monoclinic Au<sub>2</sub>MgO<sub>4</sub> [C2/c] by hybrid DFT (HSE06) → calculated band gap 2.8 eV
hexagonal Al<sub>4</sub>SrO<sub>7</sub> [P6<sub>3</sub>/m] by hybrid DFT (HSE06) → calculated band gap 6.3 eV [experiment: Al4SrO7 (C2/c): optical gap = 5.11 eV (powder, doped with 15% Dy3+, combustion synthesis, UV absorption)]
monoclinic HgLi<sub>2</sub>S<sub>2</sub> [C2/m] by hybrid DFT (HSE06) → calculated band gap 3.0 eV
trigonal Cd<sub>3</sub>TeSe<sub>2</sub> [P3m1] by hybrid DFT (HSE06) → calculated band gap 1.0 eV
tetragonal TiHf<sub>4</sub>N<sub>4</sub> [I4/m] by DFT (r2SCAN) → calculated band gap 0.0 eV
monoclinic TaBa<sub>2</sub>As<sub>3</sub> [C2/c] by hybrid DFT (HSE06) → calculated band gap 0.9 eV
monoclinic Hf<sub>4</sub>Sc<sub>8</sub>KC<sub>9</sub>Cl<sub>6</sub> [C2/m] by DFT (r2SCAN) → calculated band gap 0.0 eV
Ag8ZnAl7O16 [R-3m] by DFT (r2SCAN) → calculated band gap 0.0 eV
monoclinic BaVO<sub>6</sub>As [P2<sub>1</sub>/c] by DD-r²SCANH with spin-orbit coupling → calculated band gap 5.5 eV
cubic La<sub>4</sub>Ge<sub>3</sub> [I-43d] by r²SCAN+rVV10 → calculated band gap 0.0 eV
LiCuAl2S4 [P21] by DFT (r2SCAN) → calculated band gap 2.9 eV
monoclinic Mo<sub>6</sub>RaO<sub>12</sub> [C2/m] by hybrid DFT (HSE06) → calculated band gap 1.3 eV
cubic Mg<sub>4</sub>TeSe<sub>3</sub> [Pm-3m] by hybrid DFT (HSE06) → calculated band gap 2.0 eV
orthorhombic MoW<sub>2</sub>Se<sub>3</sub>S<sub>3</sub> [Cmc2<sub>1</sub>] by hybrid DFT (HSE06) → calculated band gap 1.4 eV
2H-CrS<sub>2</sub> [P6<sub>3</sub>/mmc] by hybrid DFT (HSE06) → calculated band gap 1.0 eV
tetragonal SnCuBiO<sub>2</sub>S [P4/nmm] by hybrid DFT (HSE06) → calculated band gap 1.5 eV
Sr2Bi2O7 [Imma] by DFT (r2SCAN) → calculated band gap 0.8 eV
CrVO4-type InPO<sub>4</sub> by evGW0 → calculated band gap 6.0 eV [experiment: band gap = 3.8 eV]
hexagonal Tl<sub>3</sub>PO<sub>4</sub> [P6<sub>3</sub>] by DD-RSH-CAM with spin-orbit coupling → calculated band gap 3.7 eV
Zr3Sn7O20 [P2/m] by hybrid DFT (HSE06) → calculated band gap 3.3 eV
Mg2TiSnO6 [R-3] by hybrid DFT (HSE06) → calculated band gap 5.3 eV
monoclinic RuBiS [Pc] by hybrid DFT (HSE06) → calculated band gap 1.1 eV
tetragonal AlLiCs<sub>2</sub>As<sub>2</sub> [P-4m2] by optB86b-vdW → calculated band gap 0.5 eV
orthorhombic Ti<sub>4</sub>Cu<sub>3</sub>LaO<sub>12</sub> [Immm] by hybrid DFT (HSE06) → calculated band gap 0.6 eV